α-cristobalite SiO$_2$(101) surface with 4.9 single silanol groups per nm², C atom (in C12H14Y; bonded to 3 H and C; one of 2 alike) of the adsorbed product of the step O-H* + Y(MeCp)3 → O-Y(MeCp)2* + MeCpH, coverage 0.61 per nm² by r²SCAN ΔSCF on r²SCAN+rVV10 geometries (remark: not checked against measurements; the product may have lower forms) → core-level C 1s binding-energy shift (relative to C bonded to 3 H and C in gaseous Y(MeCp)3) -0.54 eV, initial-state part of the C 1s shift (relative to C bonded to 3 H and C in gaseous Y(MeCp)3) -0.04 eV, final-state (screening) part of the C 1s shift (relative to C bonded to 3 H and C in gaseous Y(MeCp)3) -0.50 eV
a-Al$_2$O$_3$ functionalized with OH at 7.2 groups/nm², C atom (in C11H24N3Zr; bonded to H, 2 C and Zr; one of 5 alike) of reacted ZrCp(NMe2)3 (turned into C11H24N3Zr (with H from the slab, on O)), coverage 0.45 per nm² by PBEsol ΔSCF on r²SCAN+rVV10 geometries (remark: not checked against measurements; one small patch, and a learned potential made the glass; the surface is metastable, as it has a lower form; other products may be lower) → C 1s core-level shift (CLS) vs. C bonded to H, 2 C and Zr in gas-phase ZrCp(NMe2)3 0.48 eV